Calculated properties

r2SCAN+rVV10 run on RbPbTbBr6 (rubidium lead terbium bromide) [No. 163] finished: E_f = -1.7 eV/atom
r2SCAN run on Zr2CoAl3 [R-3m] finished: mean atomic volume = 17 Å³/atom
r2SCAN run on MgNiSb (magnesium nickel antimonide) [No. 62] finished: Im ε_inter at ħω = 0.5 eV = 25, Im ε_inter at ħω = 0.75 eV = 24, Im ε_inter at ħω = 1 eV = 14, Im ε_inter at ħω = 1.25 eV = 13, Im ε_inter at ħω = 1.5 eV = 11, Im ε_inter at ħω = 2 eV = 10
r2SCAN+rVV10 run on Tl3La3NpS8 (thallium lanthanum neptunium sulfide) [No. 166] finished: thallium 6s occupation number per atom = 1.9, Tl 6s-band center vs. VBM (occupied states) = -3.95 eV, thallium 6p occupation number per atom = 0.9, lanthanum 5d occupation number per atom = 1.7, lanthanum 4f occupation number per atom = 0.2, La 4f-band center vs. VBM (occupied states) = -1.45 eV
r2SCAN run on Na3TaF8 (sodium tantalum fluoride) [No. 15] finished: elastic stiffness constant C11 = 80.9 GPa, elastic stiffness constant C12 = 35.7 GPa, elastic stiffness constant C13 = 35.8 GPa, elastic stiffness constant C22 = 75.1 GPa, elastic stiffness constant C23 = 36.7 GPa, elastic stiffness constant C33 = 85.4 GPa
r2SCAN+U run on Y2W2O7 (yttrium tungsten oxide) [No. 12] finished: spacing between the uppermost valence band and the next one of like spin = 0.05 eV
r2SCAN run on Zr9V4S [Cmcm] finished: logarithmic derivative of the magnetic moment with respect to volume = 8.80, bulk modulus = 96.6 GPa
r2SCAN+rVV10 run on CaAlC (calcium aluminum carbide) [No. 166] finished: EFG Vzz (Ca) = -2.42 ×10²¹ V/m², Ca quadrupolar asymmetry parameter ηQ = 0.00, Ca quadrupolar coupling magnitude = 2.39 MHz, highest nuclear quadrupole resonance frequency of calcium = 0.512 MHz, EFG Vzz (Al) = 0.83 ×10²¹ V/m², Al quadrupolar asymmetry parameter ηQ = 0.00
r2SCAN run on Os2GdGeSi [No. 107] finished: Ge quadrupolar coupling magnitude = 15.8 MHz, highest nuclear quadrupole resonance frequency of germanium = 2.64 MHz, EFG Vzz (Si) = 2.99 ×10²¹ V/m², Si quadrupolar asymmetry parameter ηQ = 0.00
r2SCAN run on Ba-Rh-Pt-Ga compound Ba2RhPtGa6 [No. 166] finished: DOS(EF) = 0.37 per eV per atom
r2SCAN+rVV10 run on UI2Br2 [No. 15] finished: U atomic magnetic moment μ(U) = 2.05 μB, I atomic magnetic moment μ(I) = -0.07 μB, Br atomic magnetic moment μ(Br) = -0.03 μB
r2SCAN run on LaPd6Cu6 [Immm] finished: resistivity–mean free path product along the worst axis = 22.8 ×10⁻¹⁶ Ω m²
r2SCAN+U+rVV10 run on Fr2NiCl4 [I4/mmm] finished: average Fr Bader charge = 0.87 e, average Ni Bader charge = 1.19 e, average Cl Bader charge = -0.73 e
r2SCAN+rVV10 run on Pt3TeS8 [R-3m] finished: shear modulus G = 21.0 GPa, Young's modulus (Y) = 53.7 GPa, lateral contraction ratio ν = 0.28, ρ_calc = 6.40 g/cm3, bulk modulus = 29.6 GPa, elastic anisotropy index Aᵁ = 5.4
HSE06 run on NiPtNbO6 (nickel platinum niobium oxide) [No. 102] finished: theoretical band-gap energy = 0.0 eV
HSE06 run on Cd2Pt3O8 (cadmium platinum oxide) [No. 166] finished: theoretical band-gap energy = 3.3 eV
r2SCAN run on La-Sc-Pt compound LaSc2Pt2 [No. 139] finished: average La Bader charge = 1.46 e, average Sc Bader charge = 1.47 e, average Pt Bader charge = -2.20 e
r2SCAN run on Ca-Zr-Ir compound CaZrIr [No. 129] finished: Im ε_inter at ħω = 3 eV = 8.0, Im ε_inter at ħω = 5 eV = 10
r2SCAN run on Nb12SnSb3 [Pmmm] finished: EFG Vzz (Sn) = 0.68 ×10²¹ V/m², Sn quadrupolar asymmetry parameter ηQ = 0.51
r2SCAN run on Zr8Co2Pd [C2/m] finished: absorption cross section per unit volume of a small sphere in water from 400 to 700 nm = 13 μm²/μm³, absorption cross section per unit volume of a small sphere in water from 700 to 1350 nm = 4.1 μm²/μm³
r2SCAN+rVV10 run on NiS6F2 [No. 12] finished: elastic stiffness constant C11 = 74.0 GPa, elastic stiffness constant C12 = 17.7 GPa, elastic stiffness constant C13 = 27.0 GPa, elastic stiffness constant C22 = 45.5 GPa, elastic stiffness constant C23 = 13.3 GPa, elastic stiffness constant C33 = 31.7 GPa
r2SCAN run on Ta4NbB6 [Cmmm] (remark: metallic, and in good metals electrons carry most of the heat) finished: B/G = 1.33, speed of sound (longitudinal) = 6.96 km/s, transverse elastic wave velocity vt = 4.27 km/s, average sound speed v_avg = 4.71 km/s, Debye temperature θD = 637 K, κL,min = 1.8 W/m-K
r2SCAN run on V-Cu-Al compound V2CuAl [No. 139] finished: interband ε2 averaged over 800–2500 nm = 22
r2SCAN+U run on KUO3 (potassium uranium oxide) [No. 221] finished: E_f = -3.2 eV/atom; vs measured: formation enthalpy = -1522.9 kJ/mol, or -3.1568 eV/atom (powder, 298.15 K, solution calorimetry)